At the r2SCAN on r2SCAN+rVV10 geometries level, a Cl atom (in a molecule with no bond to the surface; bonded to Si; one of 3 alike) of intact adsorbed Si(nPr)Cl3 on Cu(111) (clean surface) (adsorbed at an areal density of 1.14/nm²) (remark: at best metastable, as a reacted form is lower) shows a Bader charge on Cl in the ground state of -0.76 e, a net Bader charge of the core-ionized chlorine atom, core-hole charge included of -0.07 e, a Bader electron gain ΔN of the adsorbate in response to core ionization (overestimates the transferred charge) of 0.36 and a spread of the Cl 2p3/2 initial-state shifts across like atoms (highest minus lowest) of 0.21 eV.